Simulation summary

DFT-r2SCAN run on Ti-Ta-Mo-Cu compound Ti2TaMoCu2 in P21/m, SL with (m, n) = (2, 2) finished: mean distance from Mo to its 14 nearest neighbours = 2.919 Å, mean distance from Ta to its 14 nearest neighbours = 2.940 Å